Calculated properties

rock-salt MgO, Os atom occupying a Mg lattice site, charge +2, spin 1, about D4h symmetry, nucleus: Os with 6 O at 1.98 to 2.05 Å, part of the defect and with the most spin | DFT-HSE06 (remark: transition-metal guests' couplings missed their lab check; much of the isotropic part may be the PAW potential's error; the PAW potential made test molecules' isotropic parts too large; the orbital term is left out, and may be large; the isotropic part lacks core polarization; in a test radical the isotropic part was over 25% off the all-electron value) | isotropic ¹⁸⁹Os hyperfine coupling a -331 MHz